At the DFT (LDA) level, TaAsCl (space group R3m, no. 160) (under an applied pressure of 2 GPa) shows a density of states within about 0.2 eV of the Fermi level of 0.470 states/eV per atom.